DFT results

ScNi5P2 (#71) by r2SCAN meta-GGA → average atomic basin volume of scandium from Bader analysis 10.7 Å3, average atomic basin volume of nickel from Bader analysis 11.6 Å3, average atomic basin volume of phosphorus from Bader analysis 14.2 Å3
TaRh2Ir8 (#12) by r2SCAN meta-GGA → average atomic basin volume of tantalum from Bader analysis 10.8 Å3, average atomic basin volume of rhodium from Bader analysis 13.2 Å3, average atomic basin volume of iridium from Bader analysis 15.1 Å3
La2In3 (#127) by r2SCAN meta-GGA → average atomic basin volume of lanthanum from Bader analysis 26.6 Å3, average atomic basin volume of indium from Bader analysis 32.8 Å3
NiRh2F11 (#45) by r2SCAN+U+rVV10 → average atomic basin volume of nickel from Bader analysis 9.5 Å3, average atomic basin volume of rhodium from Bader analysis 10.2 Å3, average atomic basin volume of fluorine from Bader analysis 14.1 Å3
PdPtSi2 (#11) by r2SCAN meta-GGA → average atomic basin volume of palladium from Bader analysis 16.6 Å3, average atomic basin volume of platinum from Bader analysis 20.0 Å3, average atomic basin volume of silicon from Bader analysis 11.6 Å3
Ba6In2N (#225) by r2SCAN meta-GGA → average atomic basin volume of barium from Bader analysis 34.5 Å3, average atomic basin volume of indium from Bader analysis 65.1 Å3, average atomic basin volume of nitrogen from Bader analysis 18.3 Å3
Ta2Mn3Ge (#194) by r2SCAN meta-GGA → average atomic basin volume of tantalum from Bader analysis 15.5 Å3, average atomic basin volume of manganese from Bader analysis 12.3 Å3, average atomic basin volume of germanium from Bader analysis 15.8 Å3
Li3Ni4O8 (C2/m) by r2SCAN+U → average atomic basin volume of lithium from Bader analysis 2.9 Å3, average atomic basin volume of nickel from Bader analysis 7.2 Å3, average atomic basin volume of oxygen from Bader analysis 11.9 Å3
YPt2Au (#119) by r2SCAN meta-GGA → average atomic basin volume of yttrium from Bader analysis 12.7 Å3, average atomic basin volume of platinum from Bader analysis 20.1 Å3, average atomic basin volume of gold from Bader analysis 19.3 Å3
Mg2Si2As3P (C2) by r2SCAN meta-GGA → average atomic basin volume of magnesium from Bader analysis 7.1 Å3, average atomic basin volume of silicon from Bader analysis 12.1 Å3, average atomic basin volume of arsenic from Bader analysis 36.1 Å3, average atomic basin volume of phosphorus from Bader analysis 35.0 Å3
MgCu8 (#139) by r2SCAN meta-GGA → average atomic basin volume of magnesium from Bader analysis 5.1 Å3, average atomic basin volume of copper from Bader analysis 12.9 Å3
YCo4B (#191) by r2SCAN meta-GGA → average atomic basin volume of yttrium from Bader analysis 13.9 Å3, average atomic basin volume of cobalt from Bader analysis 12.9 Å3, average atomic basin volume of boron from Bader analysis 8.4 Å3